{"compound": "Li4CaCdGe2", "space_group": "#166", "system": "-2% biaxial strain in the (0001) plane", "method": "GGA-PBEsol", "density of states within about 0.2 eV of the Fermi level [states/eV per atom]": 0.248}
{"compound": "Mn6AgZnN2", "space_group": "#123", "method": "GGA-PBE", "density of states within about 0.2 eV of the Fermi level [states/eV per atom]": 0.779, "spin polarisation near the Fermi level [%]": -18.63, "largest spin moment on one atom [μB]": 2.599}
{"compound": "Ta2N", "space_group": "I41/amd", "method": "PBE+rVV10L", "density of states within about 0.2 eV of the Fermi level [states/eV per atom]": 0.392}
{"compound": "ordered Mg0.25Zn0.75Se", "space_group": "#221", "method": "RPBE", "remark": "doubtful", "density of states within about 0.2 eV of the Fermi level [states/eV per atom]": 0.193}
{"compound": "ordered In0.5Al0.5Bi", "space_group": "#166", "method": "DFT-LDA", "density of states within about 0.2 eV of the Fermi level [states/eV per atom]": 0.621, "mean Fermi velocity [10⁵ m/s]": 8.089}
{"compound": "BiVO4", "space_group": "#10", "method": "PBE+rVV10L", "remark": "doubtful", "density of states within about 0.2 eV of the Fermi level [states/eV per atom]": 0.123}
{"compound": "α-Pt2Si", "system": "+1% biaxial strain in the (001) plane, other dimensions held", "method": "GGA-PBE", "density of states within about 0.2 eV of the Fermi level [states/eV per atom]": 0.281, "mean Fermi velocity [10⁵ m/s]": 9.519, "energy relative to the unstrained cell [meV/atom]": 4.776, "mean in-plane stress, positive in tension [GPa]": 4.639}
{"compound": "ordered Sr0.5Ca0.5NbO3", "space_group": "#123", "method": "RPBE", "density of states within about 0.2 eV of the Fermi level [states/eV per atom]": 0.241}
{"compound": "Sn2PbSi5", "space_group": "#35", "system": "+1% biaxial strain in the (001) plane", "method": "GGA-PBEsol", "density of states within about 0.2 eV of the Fermi level [states/eV per atom]": 0.087, "energy relative to the unstrained cell [meV/atom]": 1.494, "mean in-plane stress, positive in tension [GPa]": 0.979}
{"compound": "GaVGe2", "space_group": "#160", "system": "on the lattice of InVGe2", "method": "DFT-LDA", "density of states within about 0.2 eV of the Fermi level [states/eV per atom]": 0.565, "mean Fermi velocity [10⁵ m/s]": 3.730}
{"compound": "YTaCu2Si4", "space_group": "P4mm", "method": "optB88-vdW", "density of states within about 0.2 eV of the Fermi level [states/eV per atom]": 0.287}
{"compound": "Sr2RuNbO6", "space_group": "C2/m", "system": "-0.8% biaxial strain in the (001) plane", "method": "RPBE", "density of states within about 0.2 eV of the Fermi level [states/eV per atom]": 0.327, "spin polarisation near the Fermi level [%]": -82.01, "largest spin moment on one atom [μB]": 0.719}
{"compound": "Sr2TiRuO6", "space_group": "#123", "system": "+0.8% biaxial strain in the (001) plane", "method": "GGA-PBEsol", "density of states within about 0.2 eV of the Fermi level [states/eV per atom]": 0.368, "energy relative to the unstrained cell [meV/atom]": 1.698, "mean in-plane stress, positive in tension [GPa]": 3.146}
{"compound": "Co2AlBi", "space_group": "#4", "system": "+1% uniaxial strain along [010], other dimensions held", "method": "GGA-PBE", "remark": "doubtful", "density of states within about 0.2 eV of the Fermi level [states/eV per atom]": 0.615}
{"compound": "ordered In0.5Al0.5", "space_group": "#65", "method": "PBE+SOC", "density of states within about 0.2 eV of the Fermi level [states/eV per atom]": 0.465, "mean Fermi velocity [10⁵ m/s]": 14.50}
{"compound": "MgNbPBr", "space_group": "#25", "method": "WC", "density of states within about 0.2 eV of the Fermi level [states/eV per atom]": 0.633, "mean Fermi velocity [10⁵ m/s]": 3.490}
{"compound": "VReS3Se", "space_group": "#156", "system": "on the lattice of MoReS3Se", "method": "DFT-LDA", "density of states within about 0.2 eV of the Fermi level [states/eV per atom]": 0.992, "largest spin moment on one atom [μB]": 0.000}
{"compound": "B2 AgZn", "method": "GGA-PBEsol", "density of states within about 0.2 eV of the Fermi level [states/eV per atom]": 0.240, "mean Fermi velocity [10⁵ m/s]": 14.14}
{"compound": "Ti2Nb3N5", "space_group": "#12", "system": "+2% uniaxial strain along [100]", "method": "r²SCAN", "density of states within about 0.2 eV of the Fermi level [states/eV per atom]": 0.401, "energy relative to the unstrained cell [meV/atom]": 2.718, "uniaxial stress, positive in tension [GPa]": 5.019}
{"compound": "OsIrS4", "space_group": "#10", "system": "at 1.5 GPa", "method": "DFT-LDA", "density of states within about 0.2 eV of the Fermi level [states/eV per atom]": 0.885}
{"compound": "15R-SiC", "space_group": "R3m", "method": "PW91", "density of states within about 0.2 eV of the Fermi level [states/eV per atom]": 0.147}
{"compound": "KYAg8", "space_group": "C2/m", "method": "GGA-PBEsol", "density of states within about 0.2 eV of the Fermi level [states/eV per atom]": 0.329}
{"compound": "rocksalt TaC", "space_group": "#225", "method": "GGA-PBE", "density of states within about 0.2 eV of the Fermi level [states/eV per atom]": 0.322, "mean Fermi velocity [10⁵ m/s]": 9.436}
{"compound": "VNbO4", "space_group": "#65", "method": "GGA-PBE", "density of states within about 0.2 eV of the Fermi level [states/eV per atom]": 0.548, "spin polarisation near the Fermi level [%]": 82.65, "largest spin moment on one atom [μB]": 1.473}